| compound | symmetry | system | theory | remark | N(E) within ~0.4 eV of E_F [states/eV per atom] |
|---|---|---|---|---|---|
| hexagonal SiBi3O7 | P63 | neutral missing O atom (v_O) (3-fold site), supercell of 44 atoms | HISS | - | 0.252 |
| ScZrN2 | P4/mmm | - | rMS-RPBEl | doubtful | 0.225 |
| tetragonal ordered Ta0.375Nb0.625 | P4/mmm | - | r2SCAN meta-GGA | - | 1.360 |
| monoclinic MgY6Ru5 | C2/m | - | HSE06 hybrid DFT | - | 0.449 |